crystal; symmetry; system; functional; remark; result; experiment
Cd2Zn3S2Se3; R3m; -; r2SCAN; -; average volume per atom 23.7 Å^3/atom; -
scheelite CaWO4; -; ε_biax = +1.5% in the (001) plane; PBEsol; -; "lowest optical phonon frequency at Γ (imaginary shown as negative) 83.16 1/cm; mean electronic dielectric constant ε∞ 3.879; long-wavelength index of refraction (isotropic average) 1.970; Δn (ne − no) 0.016"; unstrained CaWO4 (scheelite, I41/a): electronic permittivity 3.65 (in the basal plane), refractive index 1.9368 (single crystal), size of the birefringence 0.017 (at 589 nm)
PdAu3; Pmm2, no. 25; -; LDA+SOC; doubtful; "mean density of states in a window of roughly ±0.2 eV centred on EF 0.408 states/eV per atom; average vF 7.226 10⁵ m/s"; -
RbAg2YCl6; R-3, no. 148; at the lattice parameters of KAg2YCl6; GW (G0W0 from HSE06); -; calculated direct band gap 5.976 eV; -
Nb5Ni; Cmmm, no. 65; at a pressure of 20 GPa; HSE06; -; mean density of states in a window of roughly ±0.2 eV centred on EF 0.659 states/eV per atom; -
Y2C3N6; C2/m, no. 12; -; LDA; -; formation energy from the elements -1.01 eV/atom; -
ZnPbPAs; R3m, no. 160; -; PBEsol; -; average volume per atom 24.7 Å^3/atom; -
CaIn2Se4; I422, no. 97; -; r2SCAN; -; formation energy from the elements -1.08 eV/atom; -
Al2Ga2P2BiSb; Pmm2; -; LDA; doubtful: it includes the strain energy of another functional's geometry; formation energy from the elements -0.17 eV/atom; -
ordered In0.4Sc0.6N; C2/m, no. 12; -; r²SCAN+D3(BJ); -; average volume per atom 11.8 Å^3/atom; -
β-MoGe2; -; shear strain of +4.5% between the [001] and [100] directions; PET-MAD-S 1.6 (machine-learned potential); -; lowest optical phonon frequency at Γ (imaginary shown as negative) 170.9 1/cm; -
GaAl3AsSb3; P3m1, no. 156; -; r²SCAN+SOC; -; average volume per atom 27.8 Å^3/atom; -